ZrMoC2 [No. 166] / DFT-LDA / density of states within about 0.2 eV of the Fermi energy 0.329 states/eV per atom / mean Fermi speed 4.900 10⁵ m/s
CuO, 2D form, +1.2% in-plane uniaxial strain perpendicular to the shortest lattice vector / revPBE / density of states within about 0.2 eV of the Fermi energy 0.441 states/eV per atom
HfAlC2 [No. 166], +1% (0001) biaxial strain / LAK / density of states within about 0.2 eV of the Fermi energy 0.506 states/eV per atom / mean Fermi speed 4.676 10⁵ m/s / elastic strain energy 2.873 meV atom⁻¹ / direction-averaged in-plane stress σ_ip (positive for tension) 4.301 GPa
V2SSe3 [P3m1], +2% biaxial strain in the (0001) plane / PBE+D3(BJ) / density of states within about 0.2 eV of the Fermi energy 0.376 states/eV per atom / spin polarisation in the vicinity of the Fermi level -45.67 % / highest spin magnetic moment among all atomic sites 0.853 μB / elastic strain energy 7.791 meV atom⁻¹ / direction-averaged in-plane stress σ_ip (positive for tension) 3.510 GPa